DFT results

When Ba3SrCu2O4Se2 [I4mm] is calculated with LDA+U (remark: doubtful: it includes the strain energy of another functional's geometry), the energy of mixing from Ba2CuO2Se and Sr2CuO2Se in the P4/mmm structure is 5.361 meV/atom.